Simulation summary

compound	theory	remark	result
R-3m MgCN₂(11-20)/Pnnm RuP₂(010)	r2SCAN+rVV10	-	work of separation 0.87 J/m²; shortest distance across the interface 1.75 Å; interfacial dipole shift -1.49 eV
I4₁md NbAs(101)/P6₃mc BeO(11-20)	r2SCAN+rVV10	this method failed a lab check: work of separation	work of separation 0.59 J/m²
RuAl(110)/ZrO₂(110) (polar orthorhombic hafnia type)	r2SCAN+rVV10	this method failed a lab check: a work of adhesion's change between two substrates	work of separation 1.76 J/m²; Wad (capped at 2γ_metal) 1.76 J/m²; wetting angle θ 110 deg
C2/m Ni₃Sn₄(001)/Pm-3m TiRe(100)	r2SCAN+rVV10	-	work of separation 3.66 J/m²; shortest distance across the interface 2.36 Å; contact potential -0.28 eV
Im-3m Cr(111) on P-3m1 La2O2S(0001)	r2SCAN+rVV10	this method failed a lab check: work of separation	work of separation 2.50 J/m²
Sn(100)/Ti-ended 312 MAX-type Ti₃SiC₂(0001)	r2SCAN+rVV10	-	work of separation 3.32 J/m²; Wad (capped at 2γ_metal) 1.19 J/m²; wetting angle θ 0 deg; interfacial separation 2.34 Å
I4/mcm Hf₂Ge(101)/Fm-3m PbSe(100)	r2SCAN+rVV10	this method failed a lab check: work of separation	work of separation 1.85 J/m²
Cmc2₁ WP₂(010)/P6/mmm NbB₂(10-11)	r2SCAN+rVV10	-	work of separation 1.52 J/m²; shortest distance across the interface 1.94 Å; contact potential 0.63 eV
bilayer CrBr3	r2SCAN+rVV10	-	work of separation 0.206 J/m²; shear stiffness per unit area 10.3 GPa/nm; interlayer gap between outermost atomic planes 3.263 Å
Ibam SiS₂(110)/P6₃mc CdSe(10-10)	r2SCAN+rVV10	-	work of separation 0.15 J/m²; shortest distance across the interface 3.23 Å; interfacial dipole shift -0.22 eV
P63mc ZnO(10-10) on Pnma GdScO3(110)	r2SCAN+rVV10	-	work of separation 1.52 J/m²; shortest distance across the interface 1.98 Å; interfacial dipole shift 0.66 eV
Cu(111)/cubic perovskite-type KMgF₃(110)	r2SCAN+rVV10	this method failed a lab check: a work of adhesion's change between two substrates	work of separation 0.51 J/m²; Wad (capped at 2γ_metal) 0.51 J/m²; wetting angle θ 136 deg
R3m InGaZnO₄(11-20)/R-3m Ca₂AsI(0001)	r2SCAN+rVV10	-	work of separation 0.25 J/m²; shortest distance across the interface 2.95 Å; interfacial dipole shift 0.89 eV
Fd-3m LuIr₂(111)/C2/m NbAs₂(10-1)	r2SCAN+rVV10	-	work of separation 2.87 J/m²; shortest distance across the interface 2.36 Å; contact potential -1.17 eV
P21/c Ag2SiS3(001) on Fm-3m MgO(100)	r2SCAN+rVV10	-	work of separation 0.47 J/m²; shortest distance across the interface 2.41 Å; interfacial dipole shift 0.55 eV
P-3m1 Er₂O₂Se(01-11)/P2₁/m ZrS₃(001)	r2SCAN+rVV10	-	work of separation 0.36 J/m²; shortest distance across the interface 3.05 Å; interfacial dipole shift 0.10 eV